Calculated properties

With r2SCAN, we obtain for a (100) film of BaHCl (about 9 Å thick, with Pb for the outermost Ba) an EA of 2.57 eV.

Calculations on the (11-20) surface of LaLuO3 (space group P3m1) (7.5 Å film) with PBE+D3(BJ) yield an EA of 1.36 eV.